Formula & Space group & System & Theory & Net spin moment of the cell [μB] & Largest spin moment on one atom [μB] \\
\hline
Ba4N2FBr & R-3m & C substituting for N, 1 in 8 & LDA & 1 & 0.631 \\